Compound & Symmetry & System & Functional & Hill shear modulus [GPa] & VRH Young's modulus [GPa] & Polycrystalline Poisson's ratio ν (Hill average) & Polycrystalline longitudinal elastic wave velocity vl [km/s] & Polycrystalline transverse sound velocity [km/s] & Debye temperature (elastic) [K] \\
\hline
orthorhombic ordered Mg₀.₅Cd₀.₅GeAs₂ & P222₁, orthorhombic & (2,2) superlattice & MACE-MPA-0 (machine-learned potential) & 19.61 & 52.53 & 0.340 & 4.167 & 2.054 & 231.8 \\